{"compound": "InGeWO6", "space_group": "P42nm", "method": "r²SCAN+U and HSE06", "electronic permittivity": 4.81, "ionic permittivity": 17.3, "refractive index": 2.19, "birefringence": 0.152, "reflectance below the gap": 0.140, "electronic polarisability [Å³ per formula unit]": 13.3}
{"compound": "GaCr3VTe8", "space_group": "R3m", "method": "r²SCAN+rVV10", "magnetic moment [μB per atom]": 0.77}
{"compound": "La2HfO5", "space_group": "Pnma", "method": "HSE", "electronic permittivity": 3.91, "refractive index": 1.98, "birefringence": 0.017, "reflectance below the gap": 0.108, "electronic polarisability [Å³ per formula unit]": 14.6}
{"compound": "double perovskite strontium magnesium tungstate", "space_group": "I4/m", "method": "r²SCAN", "static dielectric constant": 20.9}